Simulation summary

Calculations on the titanium tantalum niobium carbide TiTa$_3$Nb$_2$C$_3$ (space group Cm) with r2SCAN meta-GGA yield a V/N of 13.8 Å³ per atom.